First-principles data

Compound  System  Method  Remark  Result
alpha-tin(II) oxide  hydrogen interstitial complexed with a nitrogen-on-oxygen substitution, charge 0, C1 but nearly Cs symmetry, local vibrational mode: the 2nd highest of 4, a bend or wag of H across its bond to N  r2SCAN  -  KE(defect H)/KE(mode) 0.96; KE(defect N)/KE(mode) 0.03; angle of the mode eigenvector to the crystallographic c axis at the defect's hydrogen atom 62 °
protolytic elimination of HCl from Mo(NH2)2Cl3 + NH3 to form Mo(NH2)3Cl2 in the gas phase  -  transition-state theory with Eckart tunneling on PBE0-D3(BJ)//ωB97X-D3(BJ)  the same calculation in ωB97M-V missed its lab check on rates  log₁₀ of the second-order rate constant (cm³ molecule⁻¹ s⁻¹) in the infinite-pressure limit at 100 °C -14.2; log₁₀ of the second-order rate constant (cm³ molecule⁻¹ s⁻¹) in the infinite-pressure limit at 200 °C -13.7; log₁₀ of the second-order rate constant (cm³ molecule⁻¹ s⁻¹) in the infinite-pressure limit at 300 °C -13.6; log₁₀ of the second-order rate constant (cm³ molecule⁻¹ s⁻¹) in the infinite-pressure limit at 400 °C -13.5
substoichiometric polar Pca2_1 ZrO2 with uncompensated oxygen vacancies occupying 3.12% of the O sublattice  clamped to the polar phase's (001) plane at -2% biaxial strain, in its own lowest orientation, Zr32O62 cell  r2SCAN+rVV10  not checked against measurements  calculated bandgap (counting any defect levels) 1.57 eV
reaction Ni(dmap)2* → Ni(CH3N(CH3)CH2C(CH3)O)(dmap)* + H* on Ni/Si-terminated NiSi(111) precovered with 3.9 I per nm²  1.54 nm² cell, dmap: 1-dimethylamino-2-propoxide  harmonic transition-state theory on r2SCAN+rVV10//rev-vdW-DF2  the same calculation in rev-vdW-DF2 missed its lab check on clean surfaces' barriers; the saddle has no imaginary mode on a rigid slab; may be too fast, as any rise to the separated fragments isn't counted  base-10 logarithm of the forward reaction rate constant in s⁻¹ at 200 °C -8.1; base-10 logarithm of the forward reaction rate constant in s⁻¹ at 300 °C -4.2; base-10 logarithm of the forward reaction rate constant in s⁻¹ at 400 °C -1.5
uncovered Ta(110) surface  reaction WCl4* → WCl3* + Cl* (further dissociation; following WCl5 → WCl4* + Cl*; the grafted W is bonded to four Ta of the surface), 1.23 nm² cell  RPBE//r2SCAN+rVV10  not checked against measurements; other bonds change too; the starting surface has a lower form  reaction energy ΔE -1.73 eV
hydroxylated Al2O3(0001) facet (alpha phase, bridge-site OH at 15.3 per nm²)  etch step *Al + *OH + HF(g) + H2O(g) → *Al-F + H2O(g) + H2O(g) (HF turning OH into H2O, with H2O as the proton's relay), 1.37 nm² cell  r2SCAN+rVV10  -  Bader charge on the reacting F atom in the transition state -0.86 e
wet-etch step in which aqueous H2O2 breaks the Y-O bond of the Y2O3 cluster model YCl2(H2O)-OY(OH)2(H2O) while keeping its own O-O bond  3 further explicit waters, etchant at 1 mol/L, a path on which the metal first binds the new group  ωB97M-V/C-PCM//B3LYP-D4  this method missed its lab check; the change with temperature is unreliable; the metal has fewer neighbors than in many solids, so may react far more easily than its film; the metal may hold too few waters; ωB97M-V's barriers on metals are below measured ones; forms with a further bridge, which can be much lower, were left out  log10 of the per-bond transition state theory rate in s⁻¹ at 80 °C in 1 M etchant 3.8
bilayer of PtSSe (S-Pt-Se from the bottom) on PtSSe (Se-Pt-S from the bottom) in AcB CbA stacking  sites lettered from the bottom, anions in capitals  optB86b-vdW  not checked against measurements  VBM relative to the vacuum level above -5.245 eV; E_CBM − E_vac (top side) -4.448 eV